Relaxed structures from a DFT study of a Si dangling bond (backed by two Si and one Ge, a model of the Pb1 centre) near the interface of SiO2 on Si0.75Ge0.25(001) strained to Si

They can include metastable forms and reference structures, such as a clean host or a free molecule. Learned potentials proposed many of the starting structures, and made any amorphous part.

A reaction's end (Ge20H6O69Si113), relaxed in r2SCAN:
208
Lattice="10.8886 0 0 0 10.8886 0 0.5327 0.1803 30.2467" pbc="T T T"
O 2.822 8.202 0.143
O 8.338 2.715 0.238
Si 4.407 4.119 0.631
Si 1.664 7.107 0.585
Si 3.944 9.323 0.622
Si 1.29 1.286 0.703
Si 7.46 7.383 0.749
Si 9.151 9.107 0.737
Si 7.258 1.572 0.751
Si 9.453 3.784 0.827
Si 2.818 5.421 1.837
Si 5.59 8.209 1.932
Si 2.837 0.047 1.961
Si 5.693 2.778 2.043
Si 8.332 5.531 1.956
Si 0.105 8.211 1.957
Si 8.3 10.856 2.082
Si 0.058 2.616 2.169
Si 4.213 6.782 3.247
Si 4.225 1.412 3.314
Si 1.51 4.079 3.31
Si 1.48 9.563 3.333
Si 7.01 4.159 3.386
Si 9.71 6.814 3.365
Si 6.861 9.558 3.396
Si 9.621 1.284 3.506
Si 2.882 8.181 4.64
Si 2.887 2.77 4.7
Ge 0.151 5.421 4.748
Ge 5.544 5.456 4.732
Si 8.308 8.197 4.699
Ge 5.519 0.032 4.776
Si 8.323 2.765 4.766
Ge 0.134 10.831 4.83
Ge 1.528 1.407 6.14
Si 4.202 4.089 6.146
Ge 1.548 6.844 6.116
Ge 6.955 6.85 6.133
Si 4.165 9.51 6.126
Ge 6.942 1.42 6.161
Si 9.673 4.069 6.164
Si 9.621 9.487 6.18
Si 0.138 2.744 7.547
Si 5.562 2.767 7.536
Si 8.316 5.438 7.506
Si 2.881 5.46 7.529
Si 5.555 8.206 7.515
Si 11.017 8.163 7.519
Si 2.853 10.882 7.516
Si 8.305 10.9 7.534
Si 4.193 1.391 8.851
Si 9.65 1.387 8.902
Si 1.524 4.089 8.886
Si 6.964 4.093 8.886
Si 4.217 6.843 8.899
Si 9.665 6.799 8.866
Si 1.491 9.522 8.877
Si 6.928 9.548 8.881
Si 8.311 8.172 10.201
Si 2.898 2.754 10.251
Si 8.313 2.76 10.284
Ge 11.018 5.426 10.271
Ge 5.588 5.451 10.274
Si 2.864 8.21 10.271
Ge 5.527 10.92 10.251
Ge 11.009 10.876 10.275
Si 9.607 9.492 11.619
Ge 1.551 1.385 11.656
Ge 6.886 1.43 11.681
Si 4.23 4.086 11.675
Si 9.669 4.081 11.699
Ge 1.525 6.817 11.685
Ge 6.99 6.846 11.68
Si 4.18 9.579 11.679
Si 8.208 10.821 12.947
Si 11.055 2.719 13.027
Si 5.57 8.242 12.992
Si 10.958 8.165 13.008
Si 5.546 2.805 13.147
Si 2.924 5.433 13.065
Si 8.351 5.458 13.087
Si 2.877 10.931 13.123
Si 9.595 1.284 14.183
Si 1.448 9.485 14.341
Si 1.573 4.042 14.4
Si 4.285 6.888 14.366
Si 6.898 9.528 14.426
Si 6.999 4.141 14.486
Si 9.676 6.839 14.471
Si 4.21 1.432 14.555
Si 10.859 10.794 15.569
Si 8.448 2.68 15.659
Si 2.826 8.169 15.691
Ge 11.099 5.409 15.757
Ge 5.79 5.741 15.843
Si 8.291 8.224 15.816
Si 3.051 2.982 15.947
Ge 5.615 10.937 15.896
O 0.859 1.127 16.242
Si 7.332 1.219 17.121
Si 9.565 4.173 17.09
Si 4.217 4.626 17.094
Si 1.798 6.589 17.092
Si 3.989 9.623 17.073
Si 9.42 9.781 17.108
O 2.366 2.603 17.481
Ge 6.964 7.167 17.522
Si 0.892 1.979 17.58
O 3.009 5.613 17.63
O 8.387 10.951 17.649
H 10.792 3.176 17.703
H 3.037 10.554 17.752
O 6.816 2.073 18.414
O 5.02 4.038 18.385
O 1.093 7.239 18.41
O 9.999 9.008 18.439
Si 5.344 8.566 18.616
O 0.381 1.106 18.818
Si 6.306 3.424 19.144
Si 10.654 7.717 19.188
O 7.516 4.488 19.325
O 9.612 6.475 19.285
Si 8.04 6.034 19.431
O 5.93 9.851 19.478
O 4.725 7.538 19.749
Si 10.928 1.223 20.406
O 5.799 3.039 20.611
O 9.333 1.147 20.713
O 11.12 8.195 20.663
O 0.638 2.637 20.865
O 7.763 6.403 21.011
Si 5.639 10.381 20.987
O 4.62 0.739 21.081
O 0.732 10.818 21.092
O 3.22 2.923 21.264
Si 4.551 7.645 21.362
Si 4.682 2.304 21.496
O 1.591 4.974 21.605
O 7.042 10.875 21.594
O 3.021 7.273 21.731
Si 10.964 9.448 21.669
Si 1.751 3.357 21.789
O 4.961 9.153 21.806
Si 8.599 0.234 21.853
O 9.373 9.701 21.889
O 5.484 6.606 22.162
Si 6.997 6.106 22.41
Si 2.321 6.068 22.549
O 6.997 4.535 22.841
O 5.189 2.525 23.02
O 0.795 9.147 23.073
O 8.754 0.972 23.274
O 1.442 2.851 23.289
O 3.46 5.231 23.337
O 7.612 6.96 23.644
O 1.323 6.659 23.667
Si 6.208 3.502 23.823
H 1.912 3.233 24.037
Si 0.631 8.012 24.209
O 9.972 7.698 24.431
Si 8.098 1.211 24.725
O 7.211 2.563 24.672
O 5.356 4.385 24.882
Si 3.923 5.121 24.872
Si 8.543 7.205 24.942
O 7.198 10.8 25.135
O 2.761 4.2 25.54
O 4.038 6.583 25.539
O 1.278 8.518 25.583
O 9.325 1.44 25.752
O 8.7 5.803 25.755
O 7.965 8.369 25.919
O 5.444 8.835 25.934
H 2.756 10.539 25.98
Si 6.888 9.562 26.146
O 0.758 2.704 26.382
Si 4.544 7.668 26.633
Si 2.112 9.405 26.65
Si 2.036 3.578 26.842
Si 10.159 2.243 26.872
O 9.355 3.611 27.223
Si 8.963 5.189 27.23
O 3.253 8.41 27.273
O 3.109 2.626 27.58
O 5.28 4.165 27.645
O 6.926 10.198 27.642
O 5.406 6.842 27.74
O 1.631 4.805 27.802
O 1.108 9.975 27.786
O 10.178 6.038 27.917
O 5.37 1.46 27.96
O 10.36 1.201 28.103
O 7.6 5.359 28.074
Si 4.565 2.831 28.248
Si 6.015 5.456 28.324
Si 6.156 0.25 28.711
Si 0.581 5.55 28.776
Si 11.029 10.779 28.801
O 9.919 9.756 29.403
O 1.38 6.757 29.496
O 5.107 10.212 29.528
H 7.71 7.332 29.56
O 7.226 0.956 29.688
O 4.424 3.125 29.836
O 10.926 4.472 29.841
O 5.749 5.386 29.928
H 2.341 2.41 29.958
O 0.96 0.35 30.111

A reaction's end (Ge20H6O69Si113), relaxed in HSE06:
208
Lattice="10.8886 0 0 0 10.8886 0 0.5327 0.1803 30.2467" pbc="T T T"
O 2.828 8.196 0.173
O 8.332 2.718 0.27
Si 4.411 4.129 0.641
Si 1.67 7.102 0.607
Si 3.946 9.318 0.646
Si 1.291 1.275 0.717
Si 7.256 1.572 0.77
Si 7.469 7.384 0.779
Si 9.158 9.111 0.757
Si 9.45 3.783 0.853
Si 2.829 5.426 1.858
Si 2.829 0.036 1.98
Si 8.332 5.53 1.982
Si 0.107 8.207 1.972
Si 5.594 8.207 1.953
Si 5.687 2.776 2.053
Si 8.3 10.856 2.097
Si 0.062 2.611 2.18
Si 4.218 1.411 3.323
Si 1.514 4.077 3.318
Si 4.215 6.785 3.265
Si 1.477 9.556 3.35
Si 7.005 4.156 3.398
Si 9.71 6.815 3.379
Si 6.864 9.558 3.408
Si 9.621 1.285 3.517
Si 2.886 2.769 4.708
Ge 5.543 5.454 4.744
Si 2.882 8.181 4.653
Si 8.308 8.198 4.707
Ge 5.516 0.032 4.782
Si 8.321 2.765 4.772
Ge 0.153 5.418 4.755
Ge 0.13 10.829 4.84
Ge 1.525 1.409 6.146
Ge 1.547 6.843 6.124
Ge 6.954 6.851 6.141
Si 4.163 9.511 6.134
Ge 6.94 1.421 6.166
Si 4.198 4.088 6.154
Si 9.671 4.07 6.169
Si 9.617 9.486 6.189
Si 5.559 2.768 7.539
Si 8.315 5.438 7.509
Si 2.879 5.459 7.535
Si 5.552 8.208 7.519
Si 11.013 8.163 7.521
Si 2.85 10.882 7.519
Si 8.301 10.899 7.537
Si 0.133 2.745 7.55
Si 4.189 1.393 8.849
Si 9.644 1.39 8.901
Si 1.52 4.09 8.887
Si 6.961 4.094 8.884
Si 4.212 6.846 8.899
Si 9.661 6.801 8.866
Si 1.488 9.521 8.874
Si 6.925 9.548 8.882
Si 2.894 2.755 10.246
Si 8.307 8.173 10.197
Ge 5.523 10.922 10.248
Si 8.307 2.761 10.281
Ge 11.014 5.429 10.269
Ge 5.584 5.452 10.27
Si 2.858 8.212 10.267
Ge 11.004 10.877 10.268
Ge 1.547 1.385 11.649
Si 9.601 9.495 11.612
Ge 6.878 1.434 11.679
Si 4.223 4.087 11.668
Si 9.662 4.083 11.69
Ge 1.519 6.822 11.685
Ge 6.985 6.848 11.675
Si 4.171 9.581 11.671
Si 8.201 10.819 12.938
Si 11.047 2.72 13.012
Si 5.56 8.243 12.979
Si 10.952 8.175 13.003
Si 5.535 2.808 13.14
Si 2.92 5.434 13.056
Si 8.345 5.458 13.077
Si 2.873 10.931 13.116
Si 9.591 1.286 14.167
Si 1.445 9.492 14.338
Si 1.564 4.04 14.38
Si 4.278 6.89 14.354
Si 6.887 9.526 14.411
Si 4.199 1.432 14.544
Si 6.991 4.142 14.472
Si 9.665 6.844 14.454
Si 8.441 2.68 15.637
Si 10.847 10.8 15.555
Ge 11.093 5.412 15.728
Si 2.823 8.169 15.681
Ge 5.785 5.744 15.828
Si 8.273 8.219 15.797
Si 3.032 2.981 15.93
Ge 5.607 10.934 15.879
O 0.821 1.133 16.25
Si 7.326 1.219 17.099
Si 9.536 4.2 17.055
Si 4.206 4.622 17.07
Si 1.792 6.585 17.072
Si 3.991 9.616 17.066
Si 9.403 9.776 17.078
O 2.341 2.612 17.456
Ge 6.959 7.16 17.515
Si 0.863 2.006 17.571
O 3.002 5.611 17.605
O 8.378 10.949 17.618
H 10.78 3.209 17.676
H 3.039 10.546 17.743
O 6.809 2.073 18.388
O 5.017 4.03 18.351
O 1.08 7.231 18.385
O 9.989 8.994 18.395
Si 5.342 8.564 18.616
O 0.358 1.16 18.825
Si 6.296 3.42 19.12
Si 10.645 7.717 19.161
O 7.509 4.479 19.303
O 9.607 6.475 19.277
Si 8.04 6.019 19.419
O 5.92 9.853 19.472
O 4.732 7.543 19.755
Si 10.916 1.251 20.413
O 5.779 3.042 20.583
O 11.115 8.218 20.625
O 9.325 1.175 20.732
O 0.629 2.654 20.891
O 7.764 6.375 21
Si 5.633 10.389 20.977
O 4.615 0.745 21.068
O 0.72 10.835 21.07
O 3.211 2.926 21.269
Si 4.561 7.655 21.366
Si 4.674 2.308 21.481
O 1.595 4.981 21.631
Si 10.953 9.462 21.636
O 7.037 10.882 21.578
O 3.036 7.272 21.734
Si 8.59 0.239 21.849
Si 1.751 3.365 21.807
O 4.954 9.168 21.801
O 9.365 9.709 21.855
O 5.509 6.639 22.173
Si 7.011 6.109 22.41
Si 2.326 6.082 22.561
O 6.981 4.543 22.851
O 5.192 2.527 22.999
O 0.78 9.16 23.038
O 8.74 0.942 23.285
O 1.452 2.854 23.304
O 3.46 5.25 23.357
O 7.66 6.951 23.633
O 1.327 6.691 23.665
Si 6.197 3.498 23.818
H 1.908 3.247 24.053
Si 0.64 8.049 24.197
O 9.99 7.732 24.462
Si 8.09 1.21 24.73
O 7.204 2.558 24.656
O 5.336 4.357 24.886
Si 3.92 5.118 24.888
Si 8.562 7.219 24.947
O 7.188 10.81 25.163
O 1.313 8.585 25.543
O 2.746 4.213 25.554
O 4.057 6.572 25.56
O 9.319 1.458 25.747
O 8.725 5.826 25.768
O 7.954 8.379 25.91
O 5.44 8.833 25.959
H 2.793 10.577 26.041
Si 6.88 9.566 26.162
O 0.758 2.701 26.397
Si 4.542 7.664 26.652
Si 2.124 9.427 26.658
Si 10.155 2.245 26.873
Si 2.032 3.58 26.855
O 9.36 3.62 27.224
Si 8.972 5.197 27.238
O 3.243 8.403 27.273
O 3.116 2.638 27.586
O 5.297 4.161 27.663
O 6.913 10.199 27.658
O 1.621 4.794 27.824
O 5.397 6.839 27.763
O 1.097 9.969 27.785
O 10.182 6.035 27.943
O 5.361 1.461 27.998
O 10.349 1.19 28.093
O 7.603 5.372 28.07
Si 4.565 2.839 28.265
Si 6.022 5.457 28.337
Si 6.153 0.25 28.736
Si 0.582 5.543 28.801
Si 11.025 10.778 28.801
O 9.925 9.758 29.424
O 1.391 6.739 29.524
H 7.72 7.322 29.593
O 5.115 10.211 29.562
O 7.225 0.956 29.707
O 4.406 3.152 29.846
O 10.92 4.476 29.869
O 5.766 5.382 29.94
H 2.376 2.397 29.991
O 0.961 0.363 30.101
